Task: estimate the HSE06 (relaxed in HSE06) result for nitrogen substituting for oxygen in amorphous indium gallium zinc oxide (In:Ga:Zn = 1:1:2) (at an O site with original bond lengths of 1.92 and 1.95 Å (Zn–O) and 2.11 Å (In–O)) (remark: a learned potential made the glass; not checked against measurements, and a related check on crystals missed; one site in one model).
Answer: transition level below conduction band (0/-1) 0.79 eV and transition level above valence band (0/-1) 1.77 eV

Task: estimate the HISS result for amorphous InGaZnO4 with one O atom replaced by N (O site, d(In–O) = 2.05, 2.06, 2.12 Å in the defect-free cell) (remark: a learned potential made the glass; not checked against measurements, and a related check on crystals missed; a single hole may be bound too weakly; one site in one model; includes a lasting rearrangement of the glass).
Answer: transition level below conduction band (+1/0) 1.64 eV and transition level above valence band (+1/0) 1.65 eV

Task: estimate the HSE06 (relaxed in HSE06) result for nitrogen substituting for oxygen in amorphous indium gallium zinc oxide (In:Ga:Zn = 5:1:6) (site: O, original coordination: 4 Zn (1.91, 1.93, 1.94, 1.98 Å)) (remark: a learned potential made the glass; not checked against measurements, and a related check on crystals missed; one site in one model).
Answer: transition level below conduction band (+1/0) 1.18 eV, transition level below conduction band (0/-1) 0.83 eV, transition level above valence band (+1/-1) 1.21 eV, transition level above valence band (+1/0) 1.03 eV and transition level above valence band (0/-1) 1.39 eV

Task: estimate the DD-PBE0 result for interstitial hydrogen in amorphous gallium zinc oxide (Ga:Zn = 5:1) (N = 174 atoms, sample 1) (remark: a learned potential made the glass; not checked against measurements).
Answer: transition level below conduction band (+1/-1, between each charge's most stable site, counting only the hydride at -1) 0.08 eV and transition level below conduction band (+1/-1, between each charge's most stable site) 0.21 eV